Simulation summary

Crystal, Space group, Functional, Volume [Å³ per atom]
Na₈Si₇O₁₈, No. 166, r2SCAN, 11.1
Zr₄SnB₂N₂, No. 59, r2SCAN, 14.4